According to DFT (PBEsol), Al3 As1 B1 P3 (No. 156) has a mean electron mass of 0.21 m_e. According to MS-PBEl, F7 K1 La2 (No. 65) has a mean electron mass of 0.80 m_e. According to rMS-RPBEl, Cl4 Cs1 Tl1 Zn1 (No. 107) has a mean electron mass of 0.90 m_e. At the vdW-DF2 level, Br4 Cl1 I1 Sc2 (No. 8) (remark: doubtful) shows a mean electron mass of 1.74 m_e. At the DFT (PBEsol) level, Ir1 Si1 Ta1 (No. 216) shows a mean electron mass of 0.24 m_e. At the MS-PBEl level, KSnFI2 (P21/m) (remark: doubtful) shows a mean electron mass of 0.82 m_e. According to DFT-LDA, Al1 Au1 S2 (No. 156) has a mean electron mass of 0.31 m_e. At the LDA+SOC level, Cd1 Mg1 S3 Sn1 (No. 156) shows a mean electron mass of 0.27 m_e. At the DFT-LDA level, Cs2Ge2O3 (R-3m) shows a mean electron mass of 0.31 m_e. According to DFT (PBEsol), F6 K2 Mg1 Zn1 (No. 225) has a mean electron mass of 0.51 m_e. According to DFT (r2SCAN), MgTiF6 (Fm-3m) (remark: doubtful) has a mean electron mass of 6.21 m_e. At the MS0 level, RbTlO (R3m) shows a mean electron mass of 0.29 m_e. At the r2SCAN+D3(BJ)-ATM level, Al1 O3 Y1 (No. 148) shows a mean electron mass of 2.12 m_e. According to DFT (r2SCAN), Cd1 Hg1 Mg2 Te5 Zn1 (No. 8) has a mean electron mass of 0.14 m_e. At the DFT-LDA level, P2 Zn1 (No. 98) shows a mean electron mass of 0.26 m_e. At the DFT (PBEsol) level, Li2 S4 Sn1 Zn1 (No. 121) shows a mean electron mass of 0.25 m_e. According to DFT (PBEsol), Ba3Ca2Bi2O2 (P-4m2) has a mean electron mass of 0.18 m_e. At the DFT (PBEsol) level, Li2 Lu3 Na1 S6 (No. 12) (remark: doubtful) shows a mean electron mass of 0.44 m_e. According to DFT (r2SCAN), Al1 Ga3 P3 Sb1 (No. 160) has a mean electron mass of 0.18 m_e. According to DFT (r2SCAN), Ag2 F1 Li1 O4 S1 (No. 111) has a mean electron mass of 0.50 m_e. According to HSEsol, Ag2 As1 Li1 Se4 (No. 82) has a mean electron mass of 0.18 m_e. According to AM05, SrCaS2 (R-3m) has a mean electron mass of 0.40 m_e. At the DFT (r2SCAN) level, As1 Be1 P1 Sn1 (No. 24) shows a mean electron mass of 0.32 m_e. According to TASK, Cs1 Te2 Y1 (No. 160) has a mean electron mass of 0.60 m_e.